Computed values

- SiH2(NEt2)2 adsorbed on Ru(0001), with a quarter layer of O in hcp hollows (2×2), coverage 0.57 per nm², intact: r2SCAN+rVV10 (remark: not checked against measurements; partly dissociated, with a bond stretched by over 18%; at best metastable, as a reacted form is lower in r2SCAN+rVV10; a bond of the surface opens) binding energy to the surface (negative if bound) -2.54 eV
- amorphous HfF4, reaction Hf(OCH3)* + F* + Si(CH3)3(OCH3)(g) → Hf(OCH3)2* + SiF(CH3)3(g) at a top Hf atom (originally bonded to 6 F), 1.39 nm² cell: ωB97M-V//r2SCAN+rVV10 (remark: not checked against measurements; one site of one small amorphous model) ligand-uptake reaction energy -0.47 eV
- polar orthorhombic (Pca21) ZrO2 with S on 6.25% of the anion sites, mechanically free, Zr32O60S4 cell, monodomain, long axis as 1, polarization as 3, sign of P taken from the fluorite reference: DFT (r2SCAN) (remark: not checked against measurements) second-order elastic constant C11 330 GPa, second-order elastic constant C22 319 GPa, second-order elastic constant C33 317 GPa, second-order elastic constant C23 119 GPa, second-order elastic constant C13 97 GPa, second-order elastic constant C12 152 GPa
- SiO2 on Si0.75Ge0.25(001) biaxially strained to the Si lattice constant, O atom (bonded to 2 Si at 1.63 to 1.64 Å with an angle of 134°; 4.0 Å from the defect's centre; 2.5 Å into the amorphous SiO2 from the interface) at an O vacancy (charge 0; 5.6 Å into the amorphous SiO2 from the interface) in a stack: PBEsol ΔSCF on HSE06 geometries (remark: atoms' shifts narrowly missed their lab check; one small model of the interface; the alloy is an ordered stand-in) O 1s core-level shift relative to the same atom in the defect-free structure 0.03 eV, initial-state O 1s binding energy shift relative to the same atom in the defect-free structure 0.08 eV, ΔEB^final(O 1s), screening term only, vs. the same atom without the defect -0.05 eV
- (10-10)-cut slab of B4 (wurtzite, P63mc) GaN with 6 cationic layers and vacuum on both sides, 2×1 supercell, 2 HCl adsorbed on each surface per 33 Å² cell: PBEsol on r2SCAN+rVV10 geometries (remark: not checked against measurements; sensitive to the arrangement of H) absolute value of the vacuum-level discontinuity across the film 0.00 eV
- an extra Ru atom in amorphous MgSiO3, charge -1, Fermi level at mid-gap, mean over cells' lowest sites: DFT (r2SCAN) (remark: not checked against measurements; a learned potential made the glass) solution energy referenced to bulk Ru 4.66 eV, solution energy relative to a free Ru atom -1.61 eV
- 2H-WS2 (P63/mmc) with 12.5% of the W atoms replaced by Ta (2.3×10²¹ cm⁻³), layered crystal in bulk form, neutral dopant superlattice, r2SCAN+rVV10 cell parameters of the undoped host, SOC excluded: LAK on r2SCAN+rVV10 geometries (remark: not checked against measurements) E(lowest split CBM level, doped) − E_CBM(undoped) 0.087 eV, spectral weight of the lowest sublevel of the split CBM 66 %, E(2nd-lowest split CBM level, doped) − E_CBM(undoped) 0.161 eV, spectral weight of the second-lowest level of the split conduction band edge 26 %
- low quartz (silicon dioxide), Sc_Si, q = -1: DFT (r2SCAN) average Bader charge of 4 O atoms 1.9 Å from the defect center -1.50 e, average Bader charge of 4 Si atoms 3.2 Å from the defect center 3.21 e, average Bader charge of 3 O atoms 3.5 Å from the defect center -1.62 e, average Bader charge of 3 O atoms 3.6 Å from the defect center -1.62 e, Bader charge of one O atom 4.0 Å from the defect center -1.61 e
- the gas-phase dissociative ionization e⁻ + RuMe(CO) → Ru(CO) + CH3⁺ + 2 e⁻: CCSD(T)//ωB97X-D3(BJ) (remark: not checked against measurements; some of this molecule's thresholds have a large triples correction) thermodynamic energy threshold E_thr at 0 K 12.19 eV
- an adlayer of atomic F on Mo/N-terminated β-Mo2N(001), 1.08 nm² cell: r2SCAN+rVV10//rev-vdW-DF2 (remark: not checked against measurements) average formation energy per adsorbate at a coverage of 0.9 nm⁻², relative to gas-phase F2 -4.43 eV, average formation energy per adsorbate at a coverage of 3.7 nm⁻², relative to gas-phase F2 -4.40 eV, average formation energy per adsorbate at a coverage of 5.6 nm⁻², relative to gas-phase F2 -4.37 eV, average formation energy per adsorbate at a coverage of 9.3 nm⁻², relative to gas-phase F2 -4.17 eV, average formation energy per adsorbate at a coverage of 11.1 nm⁻², relative to gas-phase F2 -4.12 eV, average formation energy per adsorbate at a coverage of 13.0 nm⁻², relative to gas-phase F2 -3.91 eV
- N on O's site in amorphous InGaZnO4 of low density (4.75 g/cm³): HISS (remark: a learned potential made the glass; not checked against measurements, and a related check on crystals missed; a single hole may be bound too weakly) standard deviation of the ε(+1/0) transition level across defect sites 0.49 eV, standard deviation of the ε(0/-1) transition level across defect sites 0.32 eV, site-to-site spread (1σ) in the (+1/0) defect level position above Ev 0.50 eV, site-to-site spread (1σ) in the (0/-1) defect level position above Ev 0.43 eV
- borophosphosilicate glass with three B and two P to 14 Si (modelled as Si28B6P4O75), reaction Si-O + H2O → Si-OH + H-O of one molecule with one Si-O bond, at one 1.62 Å bond picked for a low transition state, with the attacked Si bonded to 4 O, and the leaving O to 2 Si at an angle of 144° to the bond: transition-state theory on r2SCAN+rVV10 (remark: not checked against measurements; the glass is a bond-switching model; may be several orders of magnitude too high; no tunnelling or back reaction) log10 of the first-order rate constant in s⁻¹ at 25 °C for a molecule adjacent to the bond -2.1, lg r at 25 °C (reaction frequency r per bond in s⁻¹, gas uptake equilibrated at 1 bar) -2.2